reaction Ir(C2H4)2(acac)* → Ir(CH3C(O)CC(CH3)O)(C2H4)2* + H* on Ir(211) precovered with 6.6 CH3 per nm², 1.82 nm² cell, acac: acetylacetonate by harmonic transition-state theory on optB88-vdW//rev-vdW-DF2 (remark: the same calculation in rev-vdW-DF2 missed its lab check on clean surfaces' barriers; the barrier may be far too high, as the path may not begin at the reactant's lowest pose; DFT didn't follow the whole path; may be too fast, as any rise to the separated fragments isn't counted) -> log10 k_f(200 °C) in s⁻¹ -5.0, log10 k_f(300 °C) in s⁻¹ -2.0, log10 k_f(400 °C) in s⁻¹ 0.1, base-10 logarithm of the reaction probability per incident gas molecule at 300 °C, if not blocked by the layer -12.0
elementary step CH₂CNH* → CH₂CN* + H* at the Hf/N-terminated (100) surface of HfN by harmonic transition-state theory on r2SCAN+rVV10//rev-vdW-DF2 (remark: the same calculation in rev-vdW-DF2 missed its lab check on barriers) -> log10 k_f(200 °C) in s⁻¹ 2.3, log10 k_f(300 °C) in s⁻¹ 4.3, log10 k_f(400 °C) in s⁻¹ 5.7, log10 of the site-normalized backward rate constant in s⁻¹ at unit coverages, 300 °C -2.6, log10 of the reactive sticking probability at 300 °C 0.0
reaction Al(iPr-amd)(C2H5)2* → Al(iPr-amd)(C2H5)* + C2H5* on Al/Cu-terminated θ-CuAl2(101), iPr-amd: N,N'-diisopropylacetamidinate by harmonic transition-state theory on RPBE//rev-vdW-DF2 (remark: the reactant is unbound in this method, so this means little) -> log10 k_f(200 °C) in s⁻¹ 8.0, log10 k_f(300 °C) in s⁻¹ 8.8, log10 k_f(400 °C) in s⁻¹ 9.4
Co(CH₂CHCH₂)(CO)₃* → Co(CO)₃* + CH₂CHCH₂* on Si-terminated CoSi₂(111) with 16.1 preadsorbed Si atoms/nm², lateral cell area: 1.49 nm² by harmonic transition-state theory on rev-vdW-DF2 (remark: this method missed its lab check on clean surfaces' barriers; may be too fast, as any rise to the separated fragments isn't counted) -> log10 k_f(200 °C) in s⁻¹ 1.0, log10 k_f(300 °C) in s⁻¹ 3.2, log10 k_f(400 °C) in s⁻¹ 4.7, log10 of the reactive sticking probability at 300 °C -7.0
H transfer from adsorbed CHCHNH₂ to the Ni/Si-terminated NiSi(010) surface (unit cell with b < a < c) to give CHCHNH* and H* by harmonic transition-state theory on rev-vdW-DF2 (remark: this method missed its lab check on barriers) -> log10 k_f(200 °C) in s⁻¹ 9.1, log10 k_f(300 °C) in s⁻¹ 10.0, log10 k_f(400 °C) in s⁻¹ 10.6, log10 of the site-normalized backward rate constant in s⁻¹ at unit coverages, 300 °C 4.2
the reaction Ti(CH3)Cl3* → Ti(CH2)Cl3* + H* on Al-terminated Al3Ti(110) precovered with 7.1 CH3 per nm², 1.4 nm² cell by harmonic transition-state theory on RPBE//rev-vdW-DF2 (remark: an adsorbed state may be short-lived; the layer has a lower arrangement that the search missed; the layer rearranges into a higher form than its reference, and a lower one may exist; the search may have missed a lower arrangement of the layer; the layer is metastable; a lower path may have been missed; may be too fast, as any rise to the separated fragments isn't counted; the reactant is unbound in this method, so this means little) -> log10 k_f(200 °C) in s⁻¹ -22.5, log10 k_f(300 °C) in s⁻¹ -16.5, log10 k_f(400 °C) in s⁻¹ -12.3
the reaction Ru(C6H6)(chd)* + O* → Ru(C6H6)* + cyclo[CH(O)CH2CH2CHCHCH]* on Ru(10-15) precovered with 5.9 O per nm², 1.69 nm² cell, chd: 1,3-cyclohexadiene by harmonic transition-state theory on RPBE//rev-vdW-DF2 (remark: the layer rearranges into a higher form than its reference, and a lower one may exist; an adsorbate's ring lies on the surface, and has nearly left its metal; the barrier may be far too high, as the path may not begin at the reactant's lowest pose; the search may have missed a lower arrangement of the layer; the barrier may be too low, as DFT didn't follow the whole path; a lower path may have been missed; DFT didn't follow the whole path; may be too fast, as any rise to the separated fragments isn't counted) -> log10 of the forward rate constant in site⁻¹ s⁻¹ at 200 °C and unit coverages -7.2, log10 of the forward rate constant in site⁻¹ s⁻¹ at 300 °C and unit coverages -3.8, log10 of the forward rate constant in site⁻¹ s⁻¹ at 400 °C and unit coverages -1.4
surface reaction CCCHCHO* + O* ⟶ CCCHCO* + OH* on the Rh(100) slab by harmonic transition-state theory on optB88-vdW//rev-vdW-DF2 (remark: the same calculation in rev-vdW-DF2 missed its lab check on barriers) -> log10 of the forward rate constant in site⁻¹ s⁻¹ at 200 °C and unit coverages -2.1, log10 of the forward rate constant in site⁻¹ s⁻¹ at 300 °C and unit coverages 0.5, log10 of the forward rate constant in site⁻¹ s⁻¹ at 400 °C and unit coverages 2.3, log10 of the site-normalized backward rate constant in s⁻¹ at unit coverages, 300 °C -0.3
reaction Ni(CO)₄* → Ni(CO)₃* + CO* on the Al/Ni termination of NiAl(110) precovered by H at 10.7 per nm², lateral cell area: 0.94 nm² by harmonic transition-state theory on rev-vdW-DF2 (remark: this method missed its lab check on clean surfaces' barriers; the layer rearranges into a higher form than its reference, and a lower one may exist; the saddle has no imaginary mode on a rigid slab; may be too fast, as any rise to the separated fragments isn't counted) -> log10 k_f(200 °C) in s⁻¹ 6.4, log10 k_f(300 °C) in s⁻¹ 7.4, log10 k_f(400 °C) in s⁻¹ 8.1
HCOOH(a) → HCOO(a) + H(a) on the Mo(321) surface with a preadsorbed bromine density of 6.3 atoms/nm², lateral cell area: 1.11 nm² by harmonic transition-state theory on optB88-vdW//rev-vdW-DF2 (remark: the same calculation in rev-vdW-DF2 missed its lab check on clean surfaces' barriers) -> log10 k_f(200 °C) in s⁻¹ 11.8, log10 k_f(300 °C) in s⁻¹ 12.1, log10 k_f(400 °C) in s⁻¹ 12.4, log10 of the site-normalized backward rate constant in s⁻¹ at unit coverages, 300 °C 1.2
ligand dissociation Ru(CH₂C(CH)CH₂)* → Ru* + CH₂C(CH)CH₂* on the mixed Al/Ru-terminated (110) face of RuAl by harmonic transition-state theory on RPBE//rev-vdW-DF2 (remark: the barrier may be far too high, as the path may not begin at the reactant's lowest pose) -> log10 k_f(200 °C) in s⁻¹ 1.1, log10 k_f(300 °C) in s⁻¹ 3.2, log10 k_f(400 °C) in s⁻¹ 4.6, log10 of the site-normalized backward rate constant in s⁻¹ at unit coverages, 300 °C 8.6
reaction TiBr* → Ti* + Br* on Si/Ti-terminated C54-TiSi2(131) (axes a < b < c) by harmonic transition-state theory on rev-vdW-DF2 (remark: this method missed its lab check on barriers) -> log10 k_f(200 °C) in s⁻¹ 4.3, log10 k_f(300 °C) in s⁻¹ 5.7, log10 k_f(400 °C) in s⁻¹ 6.7, log10 of the site-normalized backward rate constant in s⁻¹ at unit coverages, 300 °C 11.3
the reaction CNH2* → NH2* + C* on Mo/Si-terminated tetragonal MoSi2(110) by harmonic transition-state theory on RPBE//rev-vdW-DF2 -> log10 k_f(200 °C) in s⁻¹ 1.2, log10 k_f(300 °C) in s⁻¹ 3.5, log10 k_f(400 °C) in s⁻¹ 5.0, log10 of the site-normalized backward rate constant in s⁻¹ at unit coverages, 300 °C 0.8
the reaction Ni(CH2CHCH2)(Cp)* → Ni(CH2CHCH)(Cp)* + H* on Al-terminated Ni2Al3(10-11) by harmonic transition-state theory on r2SCAN+rVV10//rev-vdW-DF2 (remark: the same calculation in rev-vdW-DF2 missed its lab check on barriers; the barrier may be too low, as DFT didn't follow the whole path) -> log10 k_f(200 °C) in s⁻¹ 7.4, log10 k_f(300 °C) in s⁻¹ 8.4, log10 k_f(400 °C) in s⁻¹ 9.1, log10 of the site-normalized backward rate constant in s⁻¹ at unit coverages, 300 °C -13.0, log10 of the reactive sticking probability at 300 °C 0.0
adsorbed SiCH₃ + adsorbed H → adsorbed CH₄ + adsorbed Si over W(110) by harmonic transition-state theory on rev-vdW-DF2 (remark: this method missed its lab check on barriers; only an estimate, as no saddle converged) -> log10 of the forward rate constant in site⁻¹ s⁻¹ at 200 °C and unit coverages -3.4, log10 of the forward rate constant in site⁻¹ s⁻¹ at 300 °C and unit coverages -0.6, log10 of the forward rate constant in site⁻¹ s⁻¹ at 400 °C and unit coverages 1.3, log10 of the site-normalized backward rate constant in s⁻¹ at unit coverages, 300 °C 5.2
reaction Al(MeCp)I2* → AlI2* + (MeCp)* on Al-terminated D023-ZrAl3(110) by harmonic transition-state theory on rev-vdW-DF2 (remark: this method missed its lab check on barriers) -> log10 k_f(200 °C) in s⁻¹ 11.1, log10 k_f(300 °C) in s⁻¹ 11.4, log10 k_f(400 °C) in s⁻¹ 11.6, log10 of the site-normalized backward rate constant in s⁻¹ at unit coverages, 300 °C 9.5, log10 of the reactive sticking probability at 300 °C 0.0
cleavage of adsorbed RuCl₂(CO)₃ to adsorbed RuCl(CO)₃ plus adsorbed Cl on Ru/Si-terminated CsCl-type RuSi(110) precovered to 16.5 Ru per nm², lateral cell area: 0.97 nm² by harmonic transition-state theory on r2SCAN+rVV10//rev-vdW-DF2 (remark: the same calculation in rev-vdW-DF2 missed its lab check on clean surfaces' barriers; the program warned about an electronic state; an adsorbed state may be short-lived; it may split as it lands; no saddle, as the path falls straight to the products; may be too fast, as any rise to the separated fragments isn't counted; further bonds break past the saddle) -> log10 k_f(200 °C) in s⁻¹ 12.9, log10 k_f(300 °C) in s⁻¹ 12.8, log10 k_f(400 °C) in s⁻¹ 12.6
the reaction NiCp(NO)* → Ni(NO)* + (Cp)* on Si-terminated NiSi2(111) precovered with 5.2 CH3 per nm², 1.15 nm² cell by harmonic transition-state theory on optB88-vdW//rev-vdW-DF2 (remark: the same calculation in rev-vdW-DF2 missed its lab check on clean surfaces' barriers; may be too fast, as any rise to the separated fragments isn't counted) -> log10 k_f(200 °C) in s⁻¹ 0.8, log10 k_f(300 °C) in s⁻¹ 3.0, log10 k_f(400 °C) in s⁻¹ 4.6, base-10 logarithm of the reaction probability per incident gas molecule at 300 °C, if not blocked by the layer -4.4
reaction ScCp3* → Sc(cyclo[CCHCHCHCH])Cp2* + H* on Al/Sc-terminated Al3Sc(111) precovered with 10.3 Sc per nm², lateral cell area: 2.03 nm² by harmonic transition-state theory on RPBE//rev-vdW-DF2 (remark: an adsorbed state may be short-lived; it may split as it lands; the barrier may be far too high, as the top wasn't joined to the reactant; no saddle, as the path falls straight to the products; may be too fast, as any rise to the separated fragments isn't counted; further bonds break past the saddle) -> log10 k_f(200 °C) in s⁻¹ 13.0, log10 k_f(300 °C) in s⁻¹ 13.1, log10 k_f(400 °C) in s⁻¹ 13.1
reaction Al(C₂H₅)₃* → Al(C₂H₅)₂* + C₂H₅* on Al/Rh-terminated RhAl(110) precovered with 3.0 CH₂CHCH₂ per nm², lateral cell area: 1.01 nm² by harmonic transition-state theory on RPBE//rev-vdW-DF2 (remark: it may split as it lands; the barrier may be too high, as the path starts above the reactants' lowest state; no saddle was found on the path; may be too fast, as any rise to the separated fragments isn't counted; the reactant is unbound in this method, so this means little) -> log10 k_f(200 °C) in s⁻¹ 4.4, log10 k_f(300 °C) in s⁻¹ 5.8, log10 k_f(400 °C) in s⁻¹ 6.9
CH₂C(CH₂)NH* → CH₂C(CH₂)N* + H* on η2-CuAl(001) (Al/Cu-terminated, axis convention b < c < a) by harmonic transition-state theory on rev-vdW-DF2 (remark: this method missed its lab check on barriers) -> log10 k_f(200 °C) in s⁻¹ -2.7, log10 k_f(300 °C) in s⁻¹ 0.2, log10 k_f(400 °C) in s⁻¹ 2.2, log10 of the site-normalized backward rate constant in s⁻¹ at unit coverages, 300 °C 2.2
reaction Co(iPr-amd)2* → Co(iPr-amd)* + iPr-amd* on Co/Si-terminated CoSi(100) precovered with 5.1 Cl per nm², 1.56 nm² cell, iPr-amd: N,N'-diisopropylacetamidinate by harmonic transition-state theory on rev-vdW-DF2 (remark: this method missed its lab check on clean surfaces' barriers; includes a transfer of charge that depends on the cell, and is probably overstated; the surface itself rearranges; the layer rearranges into a higher form than its reference, and a lower one may exist; a lower path may have been missed; no saddle was found on the path; may be too fast, as any rise to the separated fragments isn't counted) -> log10 k_f(200 °C) in s⁻¹ -8.1, log10 k_f(300 °C) in s⁻¹ -5.4, log10 k_f(400 °C) in s⁻¹ -3.4
the reaction PH2* → PH* + H* on Si-terminated Mo5Si3(110) by harmonic transition-state theory on r2SCAN+rVV10//rev-vdW-DF2 (remark: the same calculation in rev-vdW-DF2 missed its lab check on barriers; the barrier may be too low, as DFT didn't follow the whole path) -> log10 k_f(200 °C) in s⁻¹ 2.7, log10 k_f(300 °C) in s⁻¹ 4.6, log10 k_f(400 °C) in s⁻¹ 5.9, log10 of the site-normalized backward rate constant in s⁻¹ at unit coverages, 300 °C 4.6
reaction CHCCHCC* → CHCC* + CHC* on the Al/Co termination of CoAl(110) precovered by O at 6.6 per nm², lateral cell area: 0.91 nm² by harmonic transition-state theory on rev-vdW-DF2 (remark: this method missed its lab check on clean surfaces' barriers; the layer rearranges into a higher form than its reference, and a lower one may exist; the barrier may be far too high, as the top wasn't joined to the reactant; no saddle, as the path falls straight to the products) -> log10 k_f(200 °C) in s⁻¹ -0.4, log10 k_f(300 °C) in s⁻¹ 2.1, log10 k_f(400 °C) in s⁻¹ 3.9, log10 of the site-normalized backward rate constant in s⁻¹ at unit coverages, 300 °C -2.3
reaction Ir(C2H4)2(Cp)* → Ir(C2H4)2* + (Cp)* on Si-terminated IrSi(011) (axes b < a < c) by harmonic transition-state theory on RPBE//rev-vdW-DF2 (remark: the barrier may be far too high, as the path may not begin at the reactant's lowest pose; DFT didn't follow the whole path; the reactant is unbound in this method, so this means little) -> log10 k_f(200 °C) in s⁻¹ 9.0, log10 k_f(300 °C) in s⁻¹ 9.9, log10 k_f(400 °C) in s⁻¹ 10.6
reaction Al(CH3)(Cp)* → Al(CH3)* + (Cp)* on Al/Ir-terminated IrAl(110) by harmonic transition-state theory on optB88-vdW//rev-vdW-DF2 (remark: the same calculation in rev-vdW-DF2 missed its lab check on barriers; an adsorbate's ring lies on the surface, and has nearly left its metal) -> log10 k_f(200 °C) in s⁻¹ 9.6, log10 k_f(300 °C) in s⁻¹ 10.3, log10 k_f(400 °C) in s⁻¹ 10.7
the reaction NiCp(NO)* → Ni(cyclo[CCHCHCHCH])(NO)* + H* on Ni-terminated δ-Ni2Si(100) (axes b < a < c) precovered with 4.8 I per nm², 1.05 nm² cell by harmonic transition-state theory on RPBE//rev-vdW-DF2 (remark: may be too fast, as any rise to the separated fragments isn't counted; the reactant is unbound in this method, so this means little) -> log10 k_f(200 °C) in s⁻¹ 2.4, log10 k_f(300 °C) in s⁻¹ 4.3, log10 k_f(400 °C) in s⁻¹ 5.6